Calculated properties

When CH3 adsorbed on Si-terminated ZrSi2(021) (axes c < a < b) is calculated with detailed balance with unit sticking on RPBE//rev-vdW-DF2 (remark: the same calculation in rev-vdW-DF2 missed its lab check on binding energies), the desorption rate constant at 200 °C, log10(k/s⁻¹) is -6.7, the desorption rate constant at 300 °C, log10(k/s⁻¹) is -2.7 and the desorption rate constant at 400 °C, log10(k/s⁻¹) is 0.1.
We ran ωB97M-V//ωB97X-D3(BJ) on the capture of a free electron by vapor-phase ZrCl(NH$_2$) with dissociation to ZrCl⁻ + NH$_2$ (remark: not checked against measurements; a ground state's spin is unsure) and found that its thermodynamic threshold energy at 0 K is 3.33 eV.
When wurtzite GaN with Zn on 8.33% of the cation sites and O on 8.33% of the anion sites (stress-free, one quasi-random Ga44Zn4N44O4 cell) is calculated with DFT (PBEsol) (remark: not checked against measurements), the longitudinal wave velocity along the c axis at constant electric displacement is 7.79 km s⁻¹.
We ran r2SCAN+rVV10 on the 8-cation-layer α-Al$_2$O$_3$(01$\bar{1}$2) slab (corundum, R$\bar{3}$c) in vacuum (indices in the a, b, c = 4.8, 4.8, 13.0 Å setting, adsorbate-free) (remark: not checked against measurements) and found that its average Bader charge per cation in cation layer 1 from each surface, both sides averaged is 2.50 e, its average Bader charge per cation in cation layer 2 from each surface, both sides averaged is 2.51 e, its average Bader charge per cation in cation layer 3 from each surface, both sides averaged is 2.52 e and its average Bader charge per cation in cation layer 4 from each surface, both sides averaged is 2.52 e.
We ran rev-vdW-DF2 on an adlayer of cod on Al/Ir-terminated IrAl(110) (1.02 nm² cell, cod: 1,5-cyclooctadiene) (remark: not checked against measurements; a forced packing, past saturation) and found that its average adsorption energy per adsorbate at a coverage of 3.9 nm⁻² (negative if bound) is -0.73 eV.
When Y$_3$WB$_7$ (space group Cmcm) (crystal structure from r2SCAN, cell edges a, c, b in order of increasing length) is calculated with PBEsol + Boltzmann transport with a constant mean free path (remark: the same calculation in r2SCAN missed its lab check), the 295 K Hall concentration (unsigned, from the mean Hall coefficient) is 0.339 ×10²² cm⁻³ and the Hall mobility per nm of mean free path at 295 K is 2.73 cm2/V·s.
When an In atom (bonded to 6 O; 2.50 Å from the defect) at interstitial H (charge -1; as H on metal; nearest metals Zn at 1.6 Å, Zn at 1.9 Å, In at 2.5 Å, Zn at 2.7 Å and In at 2.8 Å) in InGaZnO$_4$ quenched into the amorphous state at 3 K ps⁻¹ is calculated with r2SCAN meta-GGA (remark: not checked against measurements; a learned potential made the glass; usually not the lowest form at this charge; includes a lasting rearrangement of the glass; without the cell's charged background, about 0.2 eV higher per unit of positive charge; with the core hole its sign may differ), the initial-state indium 1s core-electron binding energy minus its mean value in the film without defects is 0.09 eV and the initial-state ΔBE(In 1s) vs. the same atom without the defect is 0.07 eV.
When antipolar orthorhombic (Pbca) HfO2 with B on 6.25% of the cation sites and compensating vacancies on 1.56% of the O sites (stress-free, one quasi-random Hf30B2O63 cell) is calculated with HSE06 on r2SCAN+rVV10 geometries (remark: not checked against measurements), the ΔE vs. Pca2_1 is 3.4 meV per formula unit.
When CuAl(100) (space group C2/m) (outer planes as cut: Al/Al/Cu/Cu at depths of 0.0/0.3/1.2/1.3 Å, axes: 12.1 × 4.1 × 6.9 Å) is calculated with optB88-vdW//rev-vdW-DF2 (remark: not checked against measurements), the surface energy σ (at mid-range chemical potentials) is 1.4 J/m².
We ran transition-state theory on optB88-vdW//r2SCAN+rVV10 (no better than guessing on published processes) on the initial uptake of bis(ethylcyclopentadienyl)ruthenium after the inhibitor hexafluoroacetylacetone (enol) (100 Pa; a layer with a one-molecule gap in each cell wherever it stays) on bare Ru(0001) vs. amorphous Si$_3$N$_4$, NH$_2$ and NH densities 4.3 and 4.3 nm⁻² (P$_{prec}$ = 10 Pa) (remark: r2SCAN+rVV10 missed its lab check on sticking probabilities; first steps on ideal surfaces, not a film's selectivity; one patch of a glass that a learned potential made; the slab has a lower form; this approach missed its lab check on selectivity; uptake on Ru(0001) may be too high) and found that its base-10 logarithm of the uptake rate on Ru(0001) relative to Si$_3$N$_4$ at 250 °C is 15.4 and its base-10 logarithm of the uptake rate on Ru(0001) relative to Si$_3$N$_4$ at 350 °C is 13.5.
We ran rev-vdW-DF2 on r2SCAN+rVV10 geometries on one He atom in amorphous ZrSiO4 (at one cell's bottleneck, in a ring of 3 Zr, 4 Si and 7 O atoms, centred 1.59 Å from the nearest atom of the undisturbed glass, closest contact He to O 2.08 Å) (remark: the same calculation in r2SCAN+rVV10 missed its lab check on average over such films; a learned potential made the glass) and found that its energy barrier for permeation from the gas phase to the highest saddle point on the most favourable path through the glass is 0.98 eV and its diffusion barrier (highest point on the lowest-barrier path through the glass, relative to the lowest-energy site) is 1.03 eV.
We ran PBE0-D3(BJ)//ωB97X-D3(BJ) on the gas-phase ion-pair formation e⁻ + GeCl2(NMe3) → GeCl2⁻ + NMe3⁺ + e⁻ (remark: not checked against measurements) and found that its thermodynamic threshold energy at 0 K is 7.24 eV.
We ran rev-vdW-DF2 on γ-vanadium dihydride (remark: not checked against measurements) and found that its enthalpy of formation at 298 K from solid V and H$_2$ gas at 1 bar (harmonic approximation) is -0.177 eV atom⁻¹.
When NCS(1−) (solvent: water) (singlet; ligand, in any protonation state: thiocyanate) is calculated with B3LYP-D4/C-PCM with no outer waters, the E$_{ZPE}$ is 22.8 kJ mol⁻¹.
We ran r2SCAN+rVV10 on a C atom (in C12H33HfN4; bonded to 2 H, N and C; one of 4 alike) of reacted Hf(NEtMe)4 (turned into C12H33HfN4 (with H from the slab, on O and Zr)) on hydroxylated monoclinic ZrO$_2$ ($\bar{1}$11) facet with 4.5 μ-OH groups per nm² (coverage = 0.75/nm2) (remark: other products may be lower) and found that its min. C-H bond distance is 1.09 Å, its C-H bond length (max) is 1.10 Å, its carbon–nitrogen bond length is 1.46 Å, its internuclear distance of the carbon-carbon bond is 1.53 Å and its height above the topmost non-hydrogen atom of the adsorbate-free surface is 3.9 Å.
We ran ωB97M(2)//PBE0-D3(BJ) on the gas-phase reaction Mo(OEt)4 → Mo(OEt)3 + OEt (remark: not checked against measurements) and found that its DH_298 (bond dissociation enthalpy) is 324.7 kJ mol⁻¹.